| Formula | Theory | Remark | PKa at 25 °C |
|---|---|---|---|
| acid dissociation [HfCl(OH)(H2O)6]²⁺ ⇌ [HfCl(OH)2(H2O)4]⁺ + H2O + H⁺ in water | ωB97M-V/SMD//B3LYP-D4 with 12 explicit outer waters plus a DLPNO-CCSD(T) correction found without them | the same calculation in ωB97M-V/SMD missed its lab check; the method's mean absolute error on like measurements is 1.9 log units | 0.3 |
| proton dissociation step [Ni(H2O)6]^2+ <=> [Ni(OH)(H2O)5]^+ + H^+ in water | PBE0-D3(BJ)/SMD//B3LYP-D4 with no outer waters and a literature proton hydration energy | the same calculation in ωB97M-V/SMD missed its lab check; the method's mean absolute error on like measurements is 4.1 log units | 10.7 |